First-principles data

According to RPA@PBEsol, orthorhombic VPdCoNi [Pmmm] (remark: doubtful: it includes the strain energy of another functional's geometry) has a formation energy of -0.13 eV per atom.
At the DFT-r2SCAN level, Mn3Mg3Se2Te4 [Cm] (remark: doubtful: it includes the strain energy of another functional's geometry) shows a formation energy of -0.91 eV per atom.
According to DFT (LDA), tetragonal Mg3Cu4In [I4/mmm] has a formation energy of -0.06 eV per atom.
According to rev-vdW-DF2, cubic Pd6BBi2 [Fm-3m] has a formation energy of -0.23 eV per atom.